Relaxed structures from a DFT study of these cases:
- the reaction Al(SCH3)* + F* + CH3SH(g) → Al(SCH3)2* + HF(g) at a top Al atom (originally bonded to 3 F and 3 O) on fluorinated α-Al2O3(0001), with 10.2 F per nm²
- the reaction Al(SCH3)2* + F* → Al vacancy + AlF(SCH3)2(g) at a top Al atom (originally bonded to 3 F and 3 O) on fluorinated α-Al2O3(0001), with 10.2 F per nm²
- the reaction Al* + 3 F* → Al vacancy + AlF3(g) at a top Al atom (originally bonded to 3 F and 3 O) on fluorinated α-Al2O3(0001), with 10.2 F per nm²
- the reaction Al* + 3 F* + 2 CH3SH(g) → Al vacancy + AlF(SCH3)2(g) + 2 HF(g) at a top Al atom (originally bonded to 3 F and 3 O) on fluorinated α-Al2O3(0001), with 10.2 F per nm²
- a top Al atom (originally bonded to 3 F and 3 O) carrying 1 SCH3 (the surface has 1 F fewer) on fluorinated α-Al2O3(0001), with 10.2 F per nm²
- a top Al atom (originally bonded to 3 F and 3 O) carrying 2 SCH3 (the surface has 2 F fewer) on fluorinated α-Al2O3(0001), with 10.2 F per nm²

They can include metastable forms and reference structures, such as a clean host or a free molecule. Learned potentials proposed many of the starting structures, and made any amorphous part.

A slab (Al56C2F26H6O70S2), relaxed in r2SCAN+rVV10 with the first 42 atoms held:
162
Lattice="12.5758 0 0 -6.2879 10.891 0 0 0 30" pbc="T T F"
F 8.126 1.446 6.001
F 3.639 3.002 6.001
F -0.848 4.56 6
F 7.23 6.113 6.001
F 2.74 7.672 6
F -1.755 9.225 6
F 6.331 10.783 6
Al 0.031 0.167 7.603
Al 8.114 1.724 7.604
Al 3.624 3.28 7.603
Al -0.867 4.836 7.604
Al 7.217 6.391 7.604
Al 2.726 7.947 7.604
Al -1.766 9.503 7.603
F 8.436 0.029 8.319
F 3.944 1.584 8.319
F -0.547 3.14 8.318
F 7.538 4.697 8.318
F 3.046 6.253 8.318
F -1.445 7.808 8.318
F 6.639 9.364 8.318
O 11.106 0.622 8.385
O 1.325 1.072 8.357
O 6.614 2.178 8.385
O 9.409 2.628 8.357
O 2.123 3.734 8.385
O 4.918 4.184 8.357
O -2.368 5.29 8.385
O 0.427 5.74 8.357
O 5.716 6.846 8.385
O -4.065 7.295 8.357
O 1.225 8.402 8.385
O 4.02 8.852 8.357
O -3.267 9.957 8.384
O -0.472 10.407 8.357
Al 5.508 1.033 9.221
Al 1.017 2.589 9.221
Al 9.102 4.145 9.221
Al 4.61 5.701 9.221
Al 0.118 7.257 9.221
Al -4.372 8.813 9.221
Al 3.712 10.369 9.221
Al 2.666 0.468 9.546
Al 10.75 2.028 9.535
Al 6.255 3.583 9.539
Al 1.764 5.138 9.542
Al -2.727 6.695 9.547
Al 5.359 8.248 9.539
Al 0.858 9.801 9.548
O 4.293 0.104 10.483
O 6.812 0.523 10.488
O 9.615 0.901 10.454
O -0.201 1.664 10.464
O 2.321 2.08 10.484
O 5.118 2.455 10.46
O 7.883 3.227 10.458
O 10.408 3.639 10.482
O 0.626 4.011 10.463
O 3.388 4.778 10.463
O 5.914 5.193 10.483
O 8.709 5.569 10.465
O -1.106 6.339 10.478
O 1.42 6.75 10.489
O 4.219 7.123 10.462
O 6.984 7.891 10.466
O -3.063 8.303 10.507
O -0.28 8.679 10.487
O 2.49 9.443 10.466
O 5.018 9.859 10.486
O -4.757 10.232 10.47
Al 0.021 0.008 11.291
Al 8.104 1.573 11.275
Al 3.608 3.121 11.29
Al -0.885 4.677 11.291
Al 7.197 6.235 11.292
Al 2.71 7.786 11.292
Al -1.788 9.347 11.349
Al 5.378 1.035 11.823
Al 0.883 2.582 11.815
Al 8.961 4.151 11.818
Al 4.472 5.695 11.813
Al -0.025 7.251 11.842
Al -4.497 8.804 11.831
Al 3.593 10.363 11.801
O 8.382 0.164 12.613
O 11.155 0.511 12.617
O 1.101 0.923 12.642
O 3.861 1.697 12.635
O 6.669 2.083 12.605
O 9.191 2.494 12.635
O -0.63 3.242 12.645
O 2.168 3.621 12.618
O 4.688 4.043 12.636
O 7.445 4.806 12.645
O -2.329 5.183 12.625
O 0.197 5.585 12.646
O 2.958 6.364 12.642
O 5.751 6.738 12.617
O 1.254 8.301 12.639
O 3.784 8.708 12.639
O 8.281 7.147 12.654
O -1.499 7.927 12.74
O 6.556 9.468 12.653
O -3.209 9.838 12.655
O -0.684 10.262 12.684
Al 0.974 9.959 13.504
Al 2.731 0.574 13.565
Al 10.81 2.116 13.567
Al 6.303 3.678 13.583
Al 1.833 5.22 13.559
Al -2.663 6.785 13.62
Al 5.396 8.345 13.563
Al 12.449 0 13.882
Al 7.979 1.601 13.864
Al 3.481 3.105 13.885
Al -1.035 4.651 13.877
Al 7.055 6.225 13.877
Al 2.535 7.77 13.897
Al -1.912 9.33 14.017
O 6.888 0.45 14.678
O 2.348 1.982 14.716
O 10.44 3.508 14.726
O 5.948 5.092 14.726
O 1.471 6.597 14.725
O -3.107 8.189 14.747
O 2.248 9.312 14.724
O 5.04 9.755 14.725
O 4.038 0.02 14.767
F 9.532 1.014 14.785
O -0.436 1.512 14.752
F 5.05 2.571 14.758
O 7.663 3.097 14.75
F 0.534 4.104 14.81
O 3.167 4.617 14.752
F 8.617 5.68 14.805
O -1.35 6.131 14.784
F 4.11 7.234 14.812
O 6.706 7.729 14.757
F -4.872 10.348 14.819
Al 0.853 2.42 15.507
Al 8.953 3.989 15.514
Al 4.448 5.537 15.501
Al -4.607 8.656 15.504
Al 3.537 10.215 15.493
Al 5.408 0.821 15.558
Al 0.029 6.721 15.729
S -0.399 8.909 16.027
F 0.864 2.573 17.13
F 8.942 4.279 17.118
F 4.428 5.75 17.119
F -4.665 8.932 17.115
F 3.49 10.459 17.104
F 0.137 5.949 17.177
H -2.209 7.727 17.19
C -1.659 8.653 17.337
H 3.754 2.963 17.4
H -2.328 9.507 17.352
H 3.071 1.346 17.718
S 5.527 1.278 17.664
C 3.878 2.035 17.955
H -1.09 8.616 18.263
H 3.836 2.27 19.016

A slab (Al56C2F26H6O70S2), relaxed in r2SCAN+rVV10 with the first 42 atoms held:
162
Lattice="12.5758 0 0 -6.2879 10.891 0 0 0 30" pbc="T T F"
F 8.126 1.446 6.001
F 3.639 3.002 6.001
F -0.848 4.56 6
F 7.23 6.113 6.001
F 2.74 7.672 6
F -1.755 9.225 6
F 6.331 10.783 6
Al 0.031 0.167 7.603
Al 8.114 1.724 7.604
Al 3.624 3.28 7.603
Al -0.867 4.836 7.604
Al 7.217 6.391 7.604
Al 2.726 7.947 7.604
Al -1.766 9.503 7.603
F 8.436 0.029 8.319
F 3.944 1.584 8.319
F -0.547 3.14 8.318
F 7.538 4.697 8.318
F 3.046 6.253 8.318
F -1.445 7.808 8.318
F 6.639 9.364 8.318
O 11.106 0.622 8.385
O 1.325 1.072 8.357
O 6.614 2.178 8.385
O 9.409 2.628 8.357
O 2.123 3.734 8.385
O 4.918 4.184 8.357
O -2.368 5.29 8.385
O 0.427 5.74 8.357
O 5.716 6.846 8.385
O -4.065 7.295 8.357
O 1.225 8.402 8.385
O 4.02 8.852 8.357
O -3.267 9.957 8.384
O -0.472 10.407 8.357
Al 5.508 1.033 9.221
Al 1.017 2.589 9.221
Al 9.102 4.145 9.221
Al 4.61 5.701 9.221
Al 0.118 7.257 9.221
Al -4.372 8.813 9.221
Al 3.712 10.369 9.221
Al 2.662 0.471 9.547
Al 10.747 2.023 9.54
Al 6.248 3.577 9.548
Al 1.768 5.136 9.546
Al -2.723 6.696 9.536
Al 5.356 8.251 9.538
Al 0.865 9.806 9.543
O 4.284 0.115 10.478
O 6.81 0.527 10.49
O 9.607 0.899 10.463
O -0.203 1.666 10.466
O 2.326 2.078 10.505
O 5.109 2.456 10.486
O 7.879 3.22 10.465
O 10.408 3.636 10.485
O 0.632 4.008 10.469
O 3.395 4.773 10.481
O 5.915 5.192 10.488
O 8.718 5.569 10.454
O -1.099 6.332 10.463
O 1.424 6.748 10.484
O 4.22 7.123 10.46
O 6.986 7.894 10.458
O -3.066 8.307 10.482
O -0.272 8.679 10.463
O 2.49 9.446 10.465
O 5.015 9.86 10.483
O -4.765 10.236 10.465
Al 0.009 0.01 11.291
Al 8.098 1.563 11.295
Al 3.601 3.124 11.346
Al -0.877 4.675 11.291
Al 7.208 6.24 11.273
Al 2.71 7.788 11.292
Al -1.783 9.345 11.292
Al 5.363 1.027 11.844
Al 0.89 2.578 11.83
Al 8.983 4.139 11.801
Al 4.482 5.703 11.82
Al -0.013 7.251 11.816
Al -4.51 8.82 11.816
Al 3.568 10.363 11.817
O 8.342 0.139 12.65
O 11.138 0.512 12.617
O 6.641 2.079 12.64
O 9.172 2.484 12.638
O 2.18 3.613 12.648
O 7.485 4.833 12.612
O -2.318 5.178 12.617
O 0.203 5.589 12.638
O 2.969 6.366 12.635
O 5.773 6.755 12.605
O 8.296 7.163 12.635
O -1.528 7.91 12.64
O 1.273 8.29 12.619
O 3.792 8.71 12.643
O 6.55 9.474 12.645
O -3.226 9.85 12.626
O -0.701 10.253 12.65
O 1.093 0.921 12.653
O 3.888 1.702 12.739
O -0.631 3.243 12.652
O 4.707 4.042 12.681
Al 6.362 3.738 13.507
Al 2.727 0.558 13.622
Al 10.782 2.12 13.561
Al 1.83 5.242 13.554
Al -2.655 6.783 13.567
Al 5.412 8.349 13.578
Al 0.928 9.888 13.575
Al 12.444 0.003 13.876
Al 7.914 1.545 13.903
Al -1.023 4.664 13.884
Al 7.093 6.276 13.858
Al 2.581 7.774 13.888
Al -1.926 9.319 13.878
Al 3.474 3.098 14.01
O 6.846 0.381 14.742
O 2.276 1.962 14.745
O 7.637 3.093 14.722
O 10.429 3.53 14.723
O 5.999 5.135 14.673
O 1.454 6.645 14.706
O -3.028 8.175 14.724
O 5.05 9.756 14.727
F 9.495 1.013 14.808
O -0.486 1.503 14.754
F 0.515 4.119 14.822
O 3.129 4.681 14.75
F 8.637 5.682 14.791
O -1.33 6.178 14.75
F 4.157 7.224 14.783
O 6.768 7.767 14.754
F -0.353 8.75 14.794
O 2.27 9.286 14.76
F -4.859 10.347 14.806
O -2.25 10.796 14.788
Al 0.778 2.426 15.508
Al 8.927 3.99 15.492
Al 4.498 5.49 15.493
Al -0.033 7.07 15.52
Al -4.512 8.661 15.511
Al 3.551 10.211 15.5
Al 5.4 0.485 15.78
S 4.982 2.719 15.992
F 0.704 2.665 17.122
F 8.869 4.197 17.108
F 4.459 5.817 17.095
F 0.007 7.139 17.145
F -4.519 8.935 17.117
F 3.537 10.473 17.111
H 3.069 3.529 17.236
H 3.136 1.736 17.259
C 3.709 2.655 17.312
S -0.889 10.417 17.722
H 7.134 1.257 18.03
H 4.271 2.692 18.242
H 1.461 10.514 18.353
C 6.898 0.287 18.469
H 6.688 0.432 19.526

A slab (Al56C2F26H6O70S2), relaxed in r2SCAN+rVV10 with the first 42 atoms held:
162
Lattice="12.5758 0 0 -6.2879 10.891 0 0 0 30" pbc="T T F"
F 8.126 1.446 6.001
F 3.639 3.002 6.001
F -0.848 4.56 6
F 7.23 6.113 6.001
F 2.74 7.672 6
F -1.755 9.225 6
F 6.331 10.783 6
Al 0.031 0.167 7.603
Al 8.114 1.724 7.604
Al 3.624 3.28 7.603
Al -0.867 4.836 7.604
Al 7.217 6.391 7.604
Al 2.726 7.947 7.604
Al -1.766 9.503 7.603
F 8.436 0.029 8.319
F 3.944 1.584 8.319
F -0.547 3.14 8.318
F 7.538 4.697 8.318
F 3.046 6.253 8.318
F -1.445 7.808 8.318
F 6.639 9.364 8.318
O 11.106 0.622 8.385
O 1.325 1.072 8.357
O 6.614 2.178 8.385
O 9.409 2.628 8.357
O 2.123 3.734 8.385
O 4.918 4.184 8.357
O -2.368 5.29 8.385
O 0.427 5.74 8.357
O 5.716 6.846 8.385
O -4.065 7.295 8.357
O 1.225 8.402 8.385
O 4.02 8.852 8.357
O -3.267 9.957 8.384
O -0.472 10.407 8.357
Al 5.508 1.033 9.221
Al 1.017 2.589 9.221
Al 9.102 4.145 9.221
Al 4.61 5.701 9.221
Al 0.118 7.257 9.221
Al -4.372 8.813 9.221
Al 3.712 10.369 9.221
Al 2.662 0.472 9.546
Al 10.747 2.023 9.54
Al 6.248 3.577 9.548
Al 1.767 5.136 9.545
Al -2.723 6.696 9.534
Al 5.356 8.251 9.538
Al 0.865 9.806 9.544
O 4.284 0.115 10.478
O 6.81 0.528 10.492
O 9.606 0.899 10.464
O -0.203 1.667 10.465
O 2.326 2.079 10.504
O 5.11 2.456 10.487
O 7.879 3.219 10.468
O 10.407 3.636 10.486
O 0.632 4.009 10.469
O 3.395 4.773 10.481
O 5.915 5.192 10.488
O 8.718 5.569 10.454
O -1.099 6.333 10.464
O 1.424 6.748 10.485
O 4.22 7.123 10.46
O 6.986 7.894 10.458
O -3.066 8.306 10.482
O -0.272 8.679 10.465
O 2.49 9.446 10.466
O 5.014 9.86 10.482
O -4.765 10.236 10.463
Al 0.009 0.01 11.288
Al 8.098 1.563 11.298
Al 3.601 3.124 11.346
Al -0.878 4.676 11.29
Al 7.209 6.24 11.272
Al 2.71 7.788 11.292
Al -1.783 9.344 11.293
Al 5.363 1.027 11.844
Al 0.89 2.58 11.829
Al 8.983 4.139 11.802
Al 4.483 5.702 11.819
Al -0.013 7.252 11.816
Al -4.509 8.819 11.814
Al 3.568 10.362 11.817
O 11.138 0.512 12.616
O 6.64 2.076 12.648
O 9.171 2.483 12.639
O 2.179 3.614 12.647
O 7.485 4.832 12.614
O -2.318 5.179 12.618
O 0.202 5.59 12.639
O 2.97 6.366 12.636
O 5.774 6.754 12.604
O 8.296 7.162 12.635
O -1.528 7.911 12.642
O 1.275 8.29 12.62
O 3.793 8.709 12.643
O 6.55 9.474 12.641
O -3.226 9.85 12.622
O 8.341 0.138 12.655
O 1.092 0.922 12.65
O 3.885 1.705 12.733
O -0.631 3.244 12.651
O 4.708 4.042 12.682
O -0.7 10.254 12.652
Al 6.363 3.737 13.51
Al 2.724 0.562 13.615
Al 10.782 2.121 13.56
Al 1.831 5.241 13.553
Al -2.656 6.785 13.569
Al 5.415 8.348 13.575
Al 0.928 9.884 13.579
Al 12.445 0.004 13.873
Al 7.912 1.541 13.91
Al -1.023 4.666 13.884
Al 7.093 6.275 13.858
Al 2.585 7.773 13.889
Al -1.93 9.323 13.879
Al 3.474 3.098 14.01
O 2.274 1.965 14.742
O 7.639 3.092 14.726
O 10.431 3.53 14.723
O 5.999 5.134 14.676
O 1.456 6.644 14.705
O -3.03 8.177 14.725
O 5.054 9.754 14.721
O 6.849 0.373 14.757
F 9.495 1.011 14.811
O -0.486 1.503 14.752
F 0.515 4.12 14.821
O 3.129 4.68 14.751
F 8.638 5.683 14.79
O -1.33 6.179 14.757
F 4.158 7.223 14.784
O 6.769 7.766 14.752
F -0.346 8.75 14.783
O 2.275 9.284 14.767
F -4.86 10.348 14.802
O -2.256 10.807 14.775
Al 0.776 2.427 15.506
Al 8.93 3.991 15.494
Al 4.497 5.492 15.493
Al -0.031 7.074 15.515
Al -4.514 8.663 15.512
Al 3.561 10.21 15.499
Al 5.394 0.473 15.782
S 4.984 2.708 15.99
F 0.706 2.67 17.12
F 8.889 4.214 17.108
F 4.453 5.815 17.096
F 0.051 7.18 17.139
F -4.543 8.944 17.117
F 3.584 10.475 17.11
H 3.078 3.521 17.243
H 3.132 1.729 17.256
C 3.713 2.643 17.314
S -1.02 10.318 17.679
H 1.249 9.473 17.872
H 7.516 0.352 18.075
H 4.279 2.668 18.241
C 0.706 10.314 18.294
H 0.652 10.192 19.373

A slab (Al56C2F26H6O70S2), relaxed in r2SCAN+rVV10 with the first 42 atoms held:
162
Lattice="12.5758 0 0 -6.2879 10.891 0 0 0 30" pbc="T T F"
F 8.126 1.446 6.001
F 3.639 3.002 6.001
F -0.848 4.56 6
F 7.23 6.113 6.001
F 2.74 7.672 6
F -1.755 9.225 6
F 6.331 10.783 6
Al 0.031 0.167 7.603
Al 8.114 1.724 7.604
Al 3.624 3.28 7.603
Al -0.867 4.836 7.604
Al 7.217 6.391 7.604
Al 2.726 7.947 7.604
Al -1.766 9.503 7.603
F 8.436 0.029 8.319
F 3.944 1.584 8.319
F -0.547 3.14 8.318
F 7.538 4.697 8.318
F 3.046 6.253 8.318
F -1.445 7.808 8.318
F 6.639 9.364 8.318
O 11.106 0.622 8.385
O 1.325 1.072 8.357
O 6.614 2.178 8.385
O 9.409 2.628 8.357
O 2.123 3.734 8.385
O 4.918 4.184 8.357
O -2.368 5.29 8.385
O 0.427 5.74 8.357
O 5.716 6.846 8.385
O -4.065 7.295 8.357
O 1.225 8.402 8.385
O 4.02 8.852 8.357
O -3.267 9.957 8.384
O -0.472 10.407 8.357
Al 5.508 1.033 9.221
Al 1.017 2.589 9.221
Al 9.102 4.145 9.221
Al 4.61 5.701 9.221
Al 0.118 7.257 9.221
Al -4.372 8.813 9.221
Al 3.712 10.369 9.221
Al 2.663 0.472 9.545
Al 10.747 2.025 9.54
Al 1.766 5.135 9.543
Al -2.728 6.693 9.54
Al 5.359 8.251 9.537
Al 0.866 9.808 9.54
Al 6.251 3.577 9.552
O 4.285 0.119 10.475
O 6.811 0.53 10.493
O 9.611 0.9 10.463
O -0.2 1.666 10.464
O 2.328 2.082 10.503
O 5.116 2.458 10.489
O 7.877 3.218 10.474
O 10.405 3.634 10.482
O 0.629 4.01 10.465
O 3.394 4.775 10.477
O 5.912 5.191 10.491
O 8.71 5.564 10.466
O -1.103 6.33 10.464
O 1.422 6.748 10.482
O 4.222 7.123 10.458
O 6.985 7.89 10.462
O -3.067 8.305 10.483
O -0.274 8.679 10.46
O 2.492 9.448 10.458
O 5.019 9.862 10.482
O -4.762 10.234 10.462
Al 0.017 0.011 11.291
Al 8.103 1.563 11.306
Al 3.609 3.126 11.335
Al -0.888 4.669 11.285
Al 7.199 6.233 11.288
Al 2.714 7.792 11.277
Al -1.783 9.351 11.285
Al 5.377 1.036 11.85
Al 0.89 2.579 11.824
Al 8.954 4.136 11.825
Al 4.481 5.697 11.821
Al -0.019 7.252 11.807
Al -4.507 8.812 11.813
Al 3.582 10.37 11.81
O 8.359 0.142 12.639
O 11.153 0.516 12.619
O 1.102 0.921 12.646
O 9.187 2.483 12.645
O -0.625 3.246 12.649
O 2.168 3.63 12.635
O -2.326 5.17 12.624
O 0.196 5.594 12.635
O 2.964 6.374 12.629
O 5.762 6.751 12.615
O 8.287 7.152 12.636
O -1.53 7.905 12.639
O 1.27 8.295 12.604
O 3.795 8.716 12.629
O 6.559 9.476 12.643
O -3.222 9.848 12.62
O -0.697 10.251 12.644
O 3.893 1.71 12.731
O 6.653 2.07 12.669
O 4.691 4.052 12.69
O 7.448 4.809 12.66
Al 1.813 5.26 13.545
Al 0.947 9.891 13.545
Al 2.742 0.563 13.612
Al 10.8 2.121 13.569
Al 6.317 3.689 13.639
Al -2.664 6.774 13.566
Al 5.417 8.36 13.564
Al 12.458 0.01 13.879
Al 7.938 1.547 13.918
Al -1.008 4.668 13.877
Al 7.074 6.253 13.87
Al 2.571 7.787 13.863
Al -1.926 9.305 13.864
Al 3.435 3.145 13.966
O 6.895 0.337 14.737
O 2.289 1.967 14.712
O 10.48 3.531 14.741
O 3.11 4.709 14.745
O 5.962 5.158 14.743
O 1.447 6.663 14.698
O 6.762 7.763 14.75
O -3.031 8.169 14.717
O 2.281 9.283 14.743
O 5.059 9.761 14.723
F 9.526 1.009 14.801
O -0.457 1.51 14.766
O 7.726 3.1 14.753
F 0.53 4.125 14.821
F 8.641 5.691 14.796
O -1.33 6.176 14.751
F 4.144 7.272 14.762
F -0.363 8.754 14.806
F -4.848 10.345 14.808
O -2.237 10.778 14.782
Al 0.819 2.429 15.515
Al 8.994 4.013 15.502
Al 4.426 5.6 15.468
Al -0.039 7.076 15.517
Al -4.515 8.655 15.495
Al 3.555 10.204 15.499
S 5.028 2.598 15.658
Al 5.445 0.405 15.755
H 6.402 4.104 16.984
F 0.875 2.659 17.131
F 8.893 4.287 17.111
F 4.356 5.951 17.065
F -0.015 7.18 17.141
F -4.509 8.913 17.109
F 3.519 10.463 17.108
C 5.657 3.347 17.204
H 6.109 2.511 17.739
H -3.065 10.783 17.726
H 4.826 3.764 17.764
S -0.611 10.571 17.778
C 4.018 0.148 18.423
H 3.981 1.209 18.664
H -2.421 10.462 19.332

A slab (Al56C2F26H6O70S2), relaxed in r2SCAN+rVV10 with the first 42 atoms held:
162
Lattice="12.5758 0 0 -6.2879 10.891 0 0 0 30" pbc="T T F"
F 8.126 1.446 6.001
F 3.639 3.002 6.001
F -0.848 4.56 6
F 7.23 6.113 6.001
F 2.74 7.672 6
F -1.755 9.225 6
F 6.331 10.783 6
Al 0.031 0.167 7.603
Al 8.114 1.724 7.604
Al 3.624 3.28 7.603
Al -0.867 4.836 7.604
Al 7.217 6.391 7.604
Al 2.726 7.947 7.604
Al -1.766 9.503 7.603
F 8.436 0.029 8.319
F 3.944 1.584 8.319
F -0.547 3.14 8.318
F 7.538 4.697 8.318
F 3.046 6.253 8.318
F -1.445 7.808 8.318
F 6.639 9.364 8.318
O 11.106 0.622 8.385
O 1.325 1.072 8.357
O 6.614 2.178 8.385
O 9.409 2.628 8.357
O 2.123 3.734 8.385
O 4.918 4.184 8.357
O -2.368 5.29 8.385
O 0.427 5.74 8.357
O 5.716 6.846 8.385
O -4.065 7.295 8.357
O 1.225 8.402 8.385
O 4.02 8.852 8.357
O -3.267 9.957 8.384
O -0.472 10.407 8.357
Al 5.508 1.033 9.221
Al 1.017 2.589 9.221
Al 9.102 4.145 9.221
Al 4.61 5.701 9.221
Al 0.118 7.257 9.221
Al -4.372 8.813 9.221
Al 3.712 10.369 9.221
Al 2.672 0.477 9.541
Al 10.747 2.032 9.536
Al 1.764 5.133 9.549
Al -2.728 6.692 9.54
Al 5.359 8.245 9.536
Al 0.867 9.808 9.539
Al 6.252 3.582 9.55
O 4.299 0.108 10.474
O 6.816 0.522 10.498
O 9.612 0.903 10.466
O -0.202 1.672 10.46
O 2.326 2.083 10.491
O 5.126 2.453 10.483
O 7.88 3.225 10.465
O 10.412 3.642 10.484
O 0.624 4.011 10.481
O 3.386 4.777 10.466
O 5.915 5.198 10.477
O 8.714 5.571 10.473
O -1.108 6.338 10.468
O 1.42 6.75 10.482
O 4.221 7.122 10.465
O 6.987 7.891 10.46
O -3.063 8.309 10.484
O -0.269 8.686 10.473
O 2.495 9.44 10.462
O 5.02 9.857 10.477
O -4.753 10.241 10.464
Al 0.022 0.018 11.26
Al 8.093 1.574 11.304
Al 3.608 3.126 11.327
Al -0.894 4.683 11.314
Al 7.189 6.229 11.301
Al 2.71 7.772 11.287
Al -1.78 9.349 11.285
Al 0.895 2.608 11.832
Al 8.947 4.175 11.825
Al 4.471 5.689 11.827
Al -0.015 7.24 11.817
Al -4.487 8.799 11.805
Al 3.585 10.348 11.788
Al 5.394 1.055 11.854
O 8.394 0.147 12.643
O 11.182 0.491 12.585
O 9.196 2.528 12.624
O 4.701 4.058 12.633
O 0.199 5.6 12.63
O 5.768 6.739 12.621
O 8.302 7.161 12.629
O 1.273 8.294 12.613
O 3.795 8.7 12.634
O 6.577 9.463 12.622
O -3.201 9.855 12.62
O 1.084 0.954 12.651
O 3.874 1.675 12.663
O 6.707 2.051 12.674
O -0.638 3.221 12.681
O 2.192 3.601 12.656
O 7.436 4.808 12.651
O -2.305 5.144 12.666
O 2.955 6.352 12.659
O -1.516 7.919 12.658
O -0.676 10.284 12.709
Al 10.758 2.067 13.448
Al 2.699 0.56 13.539
Al 5.434 8.319 13.548
Al 0.97 9.901 13.511
Al 1.804 5.195 13.64
Al -2.671 6.78 13.61
Al 6.299 3.673 13.671
Al 6.192 10.821 13.839
Al 8.067 1.63 13.934
Al 3.551 3.12 13.942
Al -0.964 4.659 13.934
Al 7.109 6.249 13.894
Al 2.586 7.767 13.872
Al -1.877 9.322 13.875
F 7.011 0.397 14.706
F 5.103 2.745 14.735
F 0.582 4.256 14.737
F 8.706 5.705 14.674
O 1.479 6.678 14.744
O 6.794 7.796 14.736
O -3.016 8.249 14.731
O 2.249 9.297 14.742
O 5.048 9.719 14.677
F -2.265 10.804 14.725
O 9.649 1.128 14.79
O -0.465 1.453 14.841
O 2.493 1.951 14.785
O 7.711 3.133 14.801
O 3.188 4.656 14.784
O 5.998 5.159 14.766
O -1.318 6.203 14.772
F 4.152 7.251 14.806
F -0.35 8.828 14.848
O 10.542 3.505 14.931
O -4.883 10.572 14.925
Al 3.542 10.292 15.329
Al -4.527 8.81 15.45
Al 4.482 5.561 15.51
Al -0.026 7.115 15.501
Al 1.15 1.393 15.661
Al 8.893 4.024 15.746
Al 10.829 1.996 16.117
H 1.546 4.173 16.834
F 9.478 2.753 16.96
F 8.545 5.054 16.995
F 4.381 5.838 17.127
F -0.007 7.253 17.136
F -4.503 8.964 17.097
H 5.866 9.456 17.2
S 10.205 0.021 17.452
S 0.253 2.211 17.568
C 1.027 3.876 17.739
H 0.232 4.582 17.97
C 5.239 9.789 18.019
H 4.761 8.93 18.484
H 1.72 3.812 18.573
H 5.841 10.318 18.753
